Computed values

compound & space group & system & method & remark & result \\
\hline
tetragonal (P42/nmc) ZrO2 with Si on 6.25% of the cation sites and Ce on 6.25% of the cation sites & - & stress-free, one quasi-random Zr28Si2Ce2O64 cell & r2SCAN+rVV10 & the tetragonal cell is distorted, and is tetragonal only on average & density 5.983 g/cm3 \\
amorphous PdAl (a-PdAl) & - & melt-and-quench method & PBEsol & a learned potential made the glass & density 7.46 g/cm3; volume change from the P213 crystal with as many atoms (uncertain by 0.5 points or more) 4.2 % \\
solid Ru(cod)(C6H4F2) (C6H4F2 has SMILES Fc1ccc(F)cc1) & - & molecular crystal, space group P212121, 4 formula units per primitive cell & rev-vdW-DF2 & - & density 1.852 g/cm3; shortest unit-cell edge 6.351 Å; second-shortest cell length 7.643 Å; longest cell axis length 23.888 Å \\
Er-substituted polar orthorhombic ZrO$_{2}$ with Er on 6.25% of cation sites and 1.56% of the O sites vacant to compensate it & - & (111) film, biaxial strain ε = +2%, one quasi-random cation arrangement in a Zr$_{30}$Er$_{2}$O$_{63}$ cell & r2SCAN+rVV10 & - & density 6.055 g/cm3; effective polar vibrational mode frequency 270 cm-1 \\
charge-compensated wurtzite Al$_{0.75}$Sc$_{0.25}$N with 4.17% of the cation sites and 4.17% of the N sites vacant & - & stress-free, Al$_{34}$Sc$_{12}$N$_{46}$ SQS supercell, one configuration & r2SCAN+rVV10 & - & density 3.228 g/cm3; effective polar phonon frequency perpendicular to the c axis 610 cm-1; ω$_{eff}$,∥ of the polar phonons (∥ c) 421 cm-1 \\
RuAl & Pm-3m & randomly distributed substitutional S on Al sites, defect-to-lattice-site ratio 2.8:100, corresponding to 6% of the aluminum positions & PBEsol & - & density 8.11 g/cm3; volumetric strain with respect to the ideal crystal with an equal number of sites (error bar of at least 0.5 percentage points) -0.4 % \\
O-deficient, Ca-doped monoclinic HfO$_{2}$ (P21/c), 3.12% of cation sites holding Ca and 1.56% of O sites empty for charge neutrality & - & stress-free, Hf$_{31}$CaO$_{63}$ SQS supercell, one configuration & r2SCAN+rVV10 & - & density 9.917 g/cm3; effective polar vibrational mode frequency 343 cm-1 \\
IrAl & Pm-3m & randomly distributed substitutional Ir on Al sites, defect-to-lattice-site ratio 2.8:100, corresponding to 6% of the aluminum positions & PBEsol & a cell changed shape, which a film might not allow & density 14.0 g/cm3; volumetric strain with respect to the ideal crystal with an equal number of sites (error bar of at least 0.5 percentage points) 1.0 % \\
C-substituted Pca2₁ Hf$_{0.5}$Zr$_{0.5}$O$_{2}$, 12.5% of cation sites & - & stress-free, Hf$_{14}$Zr$_{14}$C$_{4}$O$_{64}$ SQS supercell, one configuration & r2SCAN+rVV10 & - & density 7.478 g/cm3; effective polar vibrational mode frequency 308 cm-1 \\
cation-codoped polar orthorhombic Hf$_{0.5}$Zr$_{0.5}$O$_{2}$ containing Sc (6.25% of cation sites) and Ta (6.25% of cation sites) & - & stress-free, Hf$_{14}$Zr$_{14}$Sc$_{2}$Ta$_{2}$O$_{64}$ SQS supercell, one configuration & r2SCAN+rVV10 & - & density 8.194 g/cm3; effective polar vibrational mode frequency 310 cm-1 \\
solid Mo(C5H4tBu)2Cl2 & - & molecular crystal, space group P21 & rev-vdW-DF2 & - & density 1.575 g/cm3; lattice repeat distance along the unique axis 10.365 Å; lowest zone-centre optical phonon wavenumber 25 cm-1 \\
tetragonal P42/nmc ZrO$_{2}$ with Ge substituting 6.25% of the cations & - & in-plane lattice fixed to the polar phase's (001) plane at 0% biaxial strain, most stable orientation of this phase, one Zr$_{30}$Ge$_{2}$O$_{64}$ special quasirandom structure & r2SCAN+rVV10 & - & density 5.993 g/cm3; effective polar vibrational mode frequency 232 cm-1 \\
solid Er(iPr-guan)3 & - & molecular crystal in the P-1 structure, primitive cell of 2 formula units & rev-vdW-DF2 & - & density 1.339 g/cm3 \\
Ti-substituted Pca2₁ HfO$_{2}$, 6.25% of cation sites & - & (111) film, biaxial strain ε = +1%, one quasi-random cation arrangement in a Hf$_{30}$Ti$_{2}$O$_{64}$ cell & r2SCAN+rVV10 & - & density 10.115 g/cm3; effective polar vibrational mode frequency 289 cm-1 \\
t-ZrO$_{2}$:Y (P42/nmc) with 6.25% Y on the cation sublattice and 1.56% charge-compensating V_O on the O sublattice & - & stress-free, Zr$_{30}$Y$_{2}$O$_{63}$ SQS supercell, one configuration & r2SCAN+rVV10 & - & density 6.041 g/cm3; effective polar vibrational mode frequency 227 cm-1 \\
solid Ta(C5Me5)(C7H7) (C7H7 has SMILES C1=CC=C[CH-]C=C1) & - & molecular crystal, space group Pnma, 4 formula units per primitive cell, an ordered model of a disordered crystal & rev-vdW-DF2 & - & density 1.920 g/cm3; shortest unit-cell edge 10.365 Å; second-shortest cell length 11.285 Å; longest cell axis length 12.047 Å \\
t-ZrO$_{2}$:Ga (P42/nmc) with 12.5% Ga on the cation sublattice and 3.12% charge-compensating V_O on the O sublattice & - & in-plane lattice fixed to the polar phase's (001) plane at -2% biaxial strain, most stable orientation of this phase, one Zr$_{28}$Ga$_{4}$O$_{62}$ special quasirandom structure & r2SCAN+rVV10 & the tetragonal cell is distorted, and is tetragonal only on average & density 6.026 g/cm3; effective polar vibrational mode frequency 278 cm-1 \\
tetragonal (P42/nmc) ZrO$_{2}$ with uncompensated O vacancies on 1.56% of the O sites & - & lattice-matched to the (001) plane of the polar phase at 0% biaxial strain, in its own lowest-energy orientation, Zr$_{32}$O$_{63}$ supercell & r2SCAN+rVV10 & - & density 6.022 g/cm3; effective polar vibrational mode frequency 202 cm-1 \\
solid Ga(BH4)(Me)2 & - & molecular crystal, space group P212121, 4 formula units per primitive cell & rev-vdW-DF2 & - & density 1.466 g/cm3; shortest unit-cell edge 6.199 Å; second-shortest cell length 7.371 Å; longest cell axis length 11.370 Å; lowest zone-centre optical phonon wavenumber 20 cm-1 \\
Al$_{4}$Ca & I4/mmm & randomly distributed substitutional Al on Ca sites, defect-to-lattice-site ratio 6.0:100, corresponding to 30% of the calcium positions & PBEsol & the lattice partly rebuilt itself on relaxing; a cell changed shape, which a film might not allow & density 2.41 g/cm3; volumetric strain with respect to the ideal crystal with an equal number of sites (error bar of at least 0.5 percentage points) -4.1 % \\
wurtzite AlN with Zn on 4.17% of the cation sites and Ta on 2.08% of the cation sites & - & stress-free, one quasi-random Al45Zn2TaN48 cell & r2SCAN+rVV10 & - & density 3.620 g/cm3; effective polar phonon frequency perpendicular to the c axis 661 cm-1; ω$_{eff}$,∥ of the polar phonons (∥ c) 601 cm-1 \\
solid Al2(OtBu)2(Me)2Cl2 & - & molecular crystal, space group P21/c, 2 formula units per primitive cell, hypothetical packing copied from the Ga analogue & rev-vdW-DF2 & - & density 1.199 g/cm3; lattice repeat distance along the unique axis 15.034 Å \\
ZrO$_{2}$ with the monoclinic P21/c structure and 6.25% cationic substitution by Si & - & in-plane lattice fixed to the polar phase's (111) plane at +3% biaxial strain, most stable orientation of this phase, one Zr$_{30}$Si$_{2}$O$_{64}$ special quasirandom structure & r2SCAN+rVV10 & - & density 5.780 g/cm3; effective polar vibrational mode frequency 321 cm-1 \\
tetragonal HfO$_{2}$:Sc,Nb (P42/nmc, 12.5% Sc and 12.5% Nb relative to all cations) & - & stress-free, Hf$_{24}$Sc$_{4}$Nb$_{4}$O$_{64}$ SQS supercell, one configuration & r2SCAN+rVV10 & the tetragonal cell is distorted, and is tetragonal only on average & density 9.232 g/cm3; effective polar vibrational mode frequency 212 cm-1 \\
wurtzite AlN co-doped with Mg (25% of cation sites) and Ti (25% of cation sites) & - & stress-free, Al$_{24}$Mg$_{12}$Ti$_{12}$N$_{48}$ SQS supercell, one configuration & r2SCAN+rVV10 & - & density 3.341 g/cm3; effective polar phonon frequency perpendicular to the c axis 616 cm-1; ω$_{eff}$,∥ of the polar phonons (∥ c) 530 cm-1 \\
O-deficient, La-doped monoclinic Hf$_{0.75}$Zr$_{0.25}$O$_{2}$ (P21/c), 6.25% of cation sites holding La and 1.56% of O sites empty for charge neutrality & - & stress-free, Hf$_{23}$Zr$_{7}$La$_{2}$O$_{63}$ SQS supercell, one configuration & r2SCAN+rVV10 & - & density 8.954 g/cm3; effective polar vibrational mode frequency 333 cm-1 \\
wurtzite AlN co-doped with Mg (25% of cation sites) and V (12.5% of cation sites) & - & stress-free, Al$_{30}$Mg$_{12}$V$_{6}$N$_{48}$ SQS supercell, one configuration & r2SCAN+rVV10 & - & density 3.272 g/cm3 \\
solid Er(phen)(acac)3 & - & molecular crystal, space group P21/c, 4 formula units per primitive cell & rev-vdW-DF2 & - & density 1.581 g/cm3; lattice repeat distance along the unique axis 20.745 Å \\
amorphous Ta4N & - & - & r2SCAN & not checked against measurements; a learned potential made the glass & density 15.50 g/cm³; rough bulk modulus 220 GPa \\
(Zn, Mo) co-doped monoclinic ZrO$_{2}$ (P21/c) with 3.12% Zn and 3.12% Mo on the cation sites & - & stress-free, Zr$_{30}$ZnMoO$_{64}$ SQS supercell, one configuration & r2SCAN+rVV10 & - & density 5.846 g/cm3; effective polar vibrational mode frequency 341 cm-1 \\
RhAl & Pm-3m & randomly placed Cl atoms on Rh sites, 2.8 per 100 lattice sites, or 6% of the Rh sites & PBEsol & many defects may have changed form on relaxing & density 7.82 g/cm3; volumetric strain with respect to the ideal crystal with an equal number of sites (error bar of at least 0.5 percentage points) 2.1 % \\
solid Ta(tBu-amd)2(NtBu)Br & - & molecular solid with P21/c symmetry, 4-formula-unit primitive cell, idealized ordered version of a disordered crystal & rev-vdW-DF2 & - & density 1.542 g/cm3; lattice repeat distance along the unique axis 16.305 Å \\